First-principles data

Ge(111) covered by 1 ML Cl (one per top Ge atom), etch step (*Ge)3GeCl + Cl2(g) → (*Ge)2GeCl2 + *GeCl (Cl2 breaking the Ge-Ge back bond), surface unit cell of 1.25 nm² by r2SCAN+rVV10 → zero-point correction to the adsorption energy before reaction 0.01 eV
α-quartz silicon(IV) oxide, bromine on the oxygen site, net magnetization 0 μB (q = +1), 1 μB (q = 0) by HISS (remark: one vibration describes it poorly; such barriers missed their lab check, and real ones can be far lower) → classical h⁺ capture barrier (CCD curve crossing, q_initial = 0) 2.49 eV
the reaction NbI5* + SiH3* → NbI4* + SiH3I* on Si-terminated NbSi2(10-12) by RPBE//rev-vdW-DF2 (remark: only an estimate, as no saddle converged) → ETS − EIS, with the reactants adsorbed separately as the initial state 1.16 eV
gas-phase reaction RuO4 + SiF(OSiH3)3 → RuO3(OSi(OSiH3)3)F, second reactant: a molecular model of a fluoride; surface modeled: silica by ωB97X-D3(BJ) (remark: a species has a lower, rearranged form) → q(Ru) (Hirshfeld, product) 1.08 e, net atomic charge on the product's reaction-site Si from Hirshfeld population analysis 0.59 e
Si(100)-(2×1), with one Cl on each dimer atom, etch step (*Si)GeCl3 + Cl(g) → *Si• + GeCl4(g) (Cl• breaking the last Ge-Si back bond, from the Ge side; once the site has reacted with 2 Cl2; Ge in place of the reacting Si atom), 1.18 nm² cell by HSE06-D3(BJ)//r2SCAN+rVV10 (remark: this method missed its lab check on barriers; a lower path may exist; includes the strain of a crowded layer; semilocal DFT tends to lower or remove radicals' barriers; without the halogen atom's spin-orbit coupling) → energy of the transition state relative to the isolated reactants 0.26 eV
low-density amorphous InGaZnO₄ (5.53 g/cm³), Zn atom (bonded to 3 O; 2.33 Å from the defect) at interstitial H (charge -1; as a hydroxyl; nearest metals Zn at 2.3 Å, In at 2.5 Å, In at 2.6 Å, In at 3.0 Å and Ga at 3.5 Å) by HSE06 on r2SCAN geometries (remark: such values missed their lab check; a learned potential made the glass; metals trap two of the electrons, and in HSE06 such forms are almost never as stable as charge +1; includes a lasting rearrangement of the glass) → ⁶⁷Zn quadrupole coupling constant (C_Q) 48.2 MHz
the gas-phase dissociative ionization e⁻ + AsO2 → AsO⁺ + O + 2 e⁻ by ωB97M-V//ωB97X-D3(BJ) (remark: not checked against measurements) → thermochemical onset at 0 K 11.84 eV
MFM capacitor at 0 V (ferroelectric: Pca21 Hf₀.₅Zr₀.₅O₂ (111), both electrodes: Mo (111)), 6 cation planes thick, ordered alloy, bcc Mo strained to fit the film, abrupt single-domain model, polarization counted from cubic fluorite, at the interface that the polarization points away from by r2SCAN+rVV10 (remark: not checked against measurements; the electrode is strained by up to 7.2%) → d(outermost film cations–first electrode plane) 2.52 Å, corrugation of the electrode plane nearest the film 0.13 Å, area-normalized Bader charge of the adjacent half-electrode 2.55 e/nm², average net Bader charge of the outermost O in the film -1.30 e, maximum protrusion of film oxygen beyond the film's outermost cations 1.26 Å
c-[C(C(C)(CH₃))CHCHC(CH₃)CHCH]* + O* → c-[C(C(C)(CH₃))CHCHC(CH₂)CHCH]* + OH* on Ru(0001) by harmonic transition-state theory on RPBE//rev-vdW-DF2 → 200 °C forward rate constant per site at unit coverages, log10(k/s⁻¹) -4.1, 300 °C forward rate constant per site at unit coverages, log10(k/s⁻¹) -1.1, 400 °C forward rate constant per site at unit coverages, log10(k/s⁻¹) 1.0, log10(k_rev/s⁻¹) at 300 °C, per site at unit coverages 3.4
monolayer of GeSe isostructural with SnS, at -2% biaxial strain, uniform polarization reversal at fixed lattice, at the transition state by r2SCAN+rVV10 (remark: not checked against measurements) → shortest germanium–selenium distance for 5-coordinate germanium 2.48 Å, longest Ge-Se distance for 5-coordinate Ge 3.28 Å
intermediate in the aqueous cleavage of the Si-F bond of Si(SiH3)3-F (a cluster model of silicon after a halogen's etch) by water, 3 further explicit waters, in pure water, associative path; at this point: adduct by B3LYP-D4/C-PCM → Si-F bond distance (bond to the leaving group) 1.812 Å, Si–O distance to the incoming group 1.914 Å, angle between the newly formed bond and the leaving-group bond 177 degrees
adsorbed BCl₃ on the distorted bare c-TaN(100) surface, non-dissociative adsorption, θ = 0.65 nm⁻² by rev-vdW-DF2 (remark: distant slab atoms move, so it may depend on the cell's size; the thin slab distorts; the surface is metastable, as it has a lower form; a bond of the surface opens) → shortest bond length between an Cl atom of the adsorbate and an Ta atom of the surface 2.60 Å
beta-Ga2O3 [C2/m], C on O's site next to interstitial H, charge +3, at a 3-fold site of O, C1 but nearly Cs symmetry, local vibrational mode: the highest of 5, mainly a stretch of C-H by PBEsol at r2SCAN's lattice → harmonic vibrational wavenumber 2922 cm^-1
Si(001)–SiO₂ interface model 2, added Cl atom (unbonded; 0.7 Å into the amorphous SiO2 from the interface) at a regular Si-Si bond with added Cl (charge -1; 1.1 Å into the Si from the interface) in a stack by HSE06 hybrid DFT (remark: one small model of the interface; the passivant doesn't stay bonded at the defect) → ground-state IAO charge of Cl -0.54 e
dissociation of adsorbed CHNH₂ into adsorbed CNH₂ and H on Ni(111) by harmonic transition-state theory on r2SCAN+rVV10//rev-vdW-DF2 (remark: the same calculation in rev-vdW-DF2 missed its lab check on barriers) → log10 of the forward rate constant in s⁻¹ at 200 °C 12.8, log10 of the forward rate constant in s⁻¹ at 300 °C 13.1, log10 of the forward rate constant in s⁻¹ at 400 °C 13.1, log10(k_rev/s⁻¹) at 300 °C, per site at unit coverages 5.9
the reaction Ir(C2H5)F5* → Ir(C2H4)F5* + H* on Ir(111) by r2SCAN+rVV10//rev-vdW-DF2 (remark: the same calculation in rev-vdW-DF2 missed its lab check; further bonds break past the saddle) → Ea from the adsorbed reactant 0.82 eV
amorphous Al₂O₃ film surface with an areal OH density of 7.2/nm², reaction O-H* + MoCl5 → O-MoCl4* + HCl at a full inhibitor layer of methanesulfonic acid (bound by MeSO3H + OH* → CH3SO3* + H2O; 3.6 per nm²), cell footprint 1.11 nm², gas pressure set to 10 Pa by transition-state theory on r2SCAN+rVV10 (remark: not checked against measurements; a surface atom is drawn up, over an unknown barrier; an unconfirmed saddle; one patch of a glass that a learned potential made; other bonds change too; the slab has a lower form; with estimated vibrations) → log10 of the site-normalized net reaction rate in s⁻¹ at 250 °C, with competing channels neglected -10.3, log10 of the site-normalized net reaction rate in s⁻¹ at 400 °C, with competing channels neglected -8.5, log10 of the site-normalized net reaction rate in s⁻¹ at 550 °C, with competing channels neglected -7.4
an isolated pair of neutral As and Sb atoms, lowest electronic state found, relative to the separate atoms by scalar-relativistic ωB97M-V (remark: not checked against measurements) → V(r = 2.2 Å) -2.898 eV
NiAl [Pm-3m], Al-ended (100) surface, unreconstructed by LDA on rescaled PBEsol geometries (remark: not checked against measurements) → specific surface energy (chemical potentials midway between the pure elements' limits) 2.2 J/m2
formation of the Zr(OH)₂⁺/OH⁻ ion pair in electron collisions with free Zr(OH)₃ molecules by ωB97M-V//ωB97X-D3(BJ) (remark: not checked against measurements) → thermochemical onset at 0 K 10.09 eV
NiSi₂ (nickel disilicide) [Fm3̄m], random distribution of interstitial carbon, 2.9 defects per 100 lattice sites by LDA on PBEsol geometries (remark: many defects may have changed form on relaxing) → density of states at the Fermi level 0.28 states/(eV atom)
gas-phase protolysis Rh(CH2CHCHCH2)Cp + N2H4 → Rh(CH2CHCHCH2)(NH2NH) + CpH by CCSD(T)//ωB97X-D3(BJ) (remark: the same calculation in ωB97M-V missed its lab check on transition metals' reaction enthalpies) → ΔHr(T = 298 K) 146.4 kJ mol⁻¹
SiCl adsorbed on Rh(211) by rev-vdW-DF2 (remark: this method missed its lab check) → formation energy w.r.t. SiH₄(g) + HCl(g) + H₂(g) -3.66 eV
gas-phase dissociation MoOCl(NEt2)⁻ → MoOCl⁻ + NEt2 by ωB97M-V//ωB97X-D3(BJ) (remark: not checked against measurements; a ground state's spin is unsure) → fragmentation energy at 0 K 3.22 eV